compound  case  theory  remark  asymptotic reaction energy (separated reactants to separated products) [eV]
SiO2 on Si(001) (model 2)  Si dangling bond (backed by three Si, a model of the Pb1 centre) near the interface, 1.1 Å into the Si from interface 2, total charge 0, reaction: Si• + HF → Si-F + H  r2SCAN+rVV10  one path at one site in one model; an end point may not be fully relaxed; not checked against measurements  0.35